[rev-vdW-DF2] GeSb2S4 (space group No. 160): volume = 23.2 Å³/atom
[revPBE+D3(BJ)] Sb3Al3N2As4 (space group No. 156): volume = 21.4 Å³/atom
[PET-OMat-S (machine-learned potential)] Ca2FeTaO6 (space group P4/mmm): volume = 12.6 Å³/atom
[DFT-PBEsol] Mg3ZnTe4 (space group P-43m): volume = 31.9 Å³/atom
[DFT-PBEsol] ScNiO3 (space group P4mm), at 1.5 GPa: volume = 10.3 Å³/atom
[MACE-MPA-0+D3(BJ) (machine-learned potential)] In3AlGa2P3As3 (space group P31m), P31m order with 67% unlike pairs: volume = 24.3 Å³/atom
[DFT-r2SCAN] CdMgGe2O4 (space group No. 99): volume = 15.0 Å³/atom
[DFT-PBEsol] Ga2Ca (space group No. 227): volume = 20.0 Å³/atom
[DFT-PBEsol] TaLi5O5 (space group No. 12): volume = 9.7 Å³/atom
[SevenNet-l3i5 (machine-learned potential)] Cu2AlGaO4 (space group P-31m): volume = 10.8 Å³/atom
[DFT-PBE] α-germanium nitride: volume = 12.8 Å³/atom
[DFT-PBE] SrCa2CrBi3 (space group Cmce): volume = 34.0 Å³/atom